First-principles data

r²SCAN gives NaOsO3 (space group Pnma) an electron DOS mass m$_{de}$ of 1.7 m0, a 300 K effective density of conduction-band states N$_C$ of 5.4e+19 cm⁻³, a CB1–CB2 separation within the CBM spin channel of 0.00 eV, a hole effective mass of 2.5 m0, a hole DOS effective mass of 6.1 m0 and an effective density of states at the valence band edge at 300 K of 3.8e+20 cm⁻³.